First-principles data

Hg-Zr-Pd compound HgZrPd (space group P4/nmm)
functional: optB88-vdW
remark: doubtful: it includes the strain energy of another functional's geometry
E_f: -0.36 eV per atom

hafnium palladium copper silicide HfPdCuSi2 (space group I-4m2)
functional: vdW-DF-cx
E_f: -0.60 eV per atom

cadmium mercury zinc telluride Cd3HgZn2Te6 (space group P3m1)
functional: WC
E_f: -0.33 eV per atom

potassium lanthanum sulfide KLaS2 (space group P63/mmc)
functional: RPA@r²SCAN
E_f: -2.19 eV per atom

BaMgPF (space group P4/nmm)
functional: DFT (r2SCAN)
E_f: -2.31 eV per atom

BeCd3S4 (space group I-42m)
functional: hybrid DFT (HSE06)
remark: doubtful: it includes the strain energy of another functional's geometry
E_f: -0.82 eV per atom

lutetium palladium silicide Lu2Pd2Si (space group Immm)
functional: hybrid DFT (HSE06)
remark: doubtful: it includes the strain energy of another functional's geometry
E_f: -1.00 eV per atom

Ca-Rh-Ni compound Ca2Rh3Ni (space group R-3m)
functional: r²SCAN+rVV10
E_f: -0.38 eV per atom

Ag-Cu-Zn compound AgCuZn2 (space group Pmmn)
functional: hybrid DFT (HSE06)
remark: doubtful: it relaxed to a cell whose proportions differ from the given one's by over 8%
E_f: -0.06 eV per atom

sodium zinc antimonide NaZnSb (space group F-43m)
functional: BEEF-vdW
E_f: -0.21 eV per atom

Li2ScTlS2Se2 (space group P1)
functional: DFT-LDA
remark: doubtful: it includes the strain energy of another functional's geometry
E_f: -1.08 eV per atom

SrOs2O6 (space group P-31m)
functional: hybrid DFT (HSE06)
E_f: -1.31 eV per atom

Rh-Cu-In compound Rh3CuIn4 (space group P4/mmm)
functional: rev-vdW-DF2
E_f: -0.26 eV per atom

KBaBiWO6 (space group F-43m)
functional: DFT (r2SCAN)
E_f: -2.31 eV per atom

magnesium cadmium mercury selenide MgCdHgSe3 (space group Imm2)
functional: PET-MAD-S 1.6 (machine-learned potential)
E_f: -0.83 eV per atom

Zr-Ga compound Zr3Ga (space group Pm-3n)
functional: SG4
E_f: -0.35 eV per atom

WVS2Se2 (space group P3m1)
functional: DFT (r2SCAN)
remark: doubtful: it includes the strain energy of another functional's geometry
E_f: -0.85 eV per atom

calcium cadmium germanide CaCdGe (space group P4/nmm)
functional: optPBE-vdW
E_f: -0.47 eV per atom

Ti-Pt-Pd compound Ti2PtPd (space group Cmmm)
functional: SCAN
remark: doubtful: it includes the strain energy of another functional's geometry
E_f: -0.91 eV per atom

strontium gallium gold nitride Sr2GaAuN (space group P4/mmm)
functional: PET-OMat-S (machine-learned potential)
E_f: -0.49 eV per atom

silver zinc tin telluride Ag2ZnSnTe4 (space group I-4)
functional: DFT (PBEsol)
E_f: -0.17 eV per atom

Hf2N2Se (space group P-3m1)
functional: PET-MAD-S 1.6 (machine-learned potential)
E_f: -1.91 eV per atom

Zr4Fe2Ni2Bi3Sb (space group C2)
functional: PET-OMat-S (machine-learned potential)
E_f: -0.42 eV per atom

KNaAl2Si2 (space group P4mm)
functional: hybrid DFT (HSE06)
remark: doubtful: it includes the strain energy of another functional's geometry
E_f: -0.10 eV per atom